Computed values

crystal, symmetry, system, theory, remark, result
Sc4AgCu, P4/mmm, "(110) surface, 9.1 Å film", DFT-r2SCAN, -, WF 3.3 eV
Y3NiGa3Si2, "P31m, trigonal", "neutral Si antisite on the Ga site, 27-site supercell, all Δμ = 0 relative to the elemental phases", DFT-PBEsol, -, ΔEf 0.2 eV
Mg8SiSn3, Pm-3m, -, DFT-PBEsol, without LO-TO splitting, top zone-centre optical mode 293 cm⁻¹
C14 NbCo2, -, "Ta replacing Nb, 1/12 substitution", r2SCAN+rVV10, doubtful: it includes the strain energy of another functional's geometry, ΔE_sub -0.1 eV
Mg3ZnO4, "Imm2, orthorhombic", -, DFT-HSE06, -, calculated minimum direct band gap 4.563 eV
HfPd4Al3 (11-20) surface, "R-3m, rhombohedral", 11.0 Å thick, DFT-HSE06, -, WF 4.5 eV
In3Ga3P2As4, P3m1, "neutral Ga vacancy (site 2 of 3), 48-atom cell, from the pure elements", DFT-r2SCAN, doubtful, ΔEf 3.5 eV
In2Au2Sn (010) surface, "P21/m, monoclinic", 9.4 Å thick, r2SCAN+SOC, doubtful, "near-Fermi-level density of states (DOS, window half-width ≈ 0.2 eV) 0.468 states/eV per atom"